B substituting for Si, plus added H, near the SiO2/Si(001) interface in structural model 2, 0.6 Å into the amorphous SiO2 from interface 1 by DFT (r2SCAN) (remark: one site in one model; not checked against measurements) -> binding energy (positive if bound) relative to a free H atom (charge +1 before and after) 1.33 eV, binding energy (positive if bound) relative to a free H atom (charge 0 before and after) 3.10 eV, binding energy (positive if bound) relative to a free H atom (Fermi level at the VBM of Si) 3.09 eV, binding energy (positive if bound) relative to a free H atom (Fermi level at mid-gap of Si) 3.10 eV, binding energy (positive if bound) relative to a free H atom (Fermi level at the CBM of Si) 3.04 eV
N on C's site with added H near the interface of nitrided SiO2 on the polar faces of 4H-SiC, 6.4 Å into the 4H-SiC from interface 1, the Si face, (0001), of 4H-SiC against nitrided SiO2 by hybrid DFT (HSE06) (remark: one site in one model; the passivant doesn't stay bonded at the defect; not checked against measurements) -> binding energy (positive if bound) relative to a free H atom (charge +1 before and after) -0.63 eV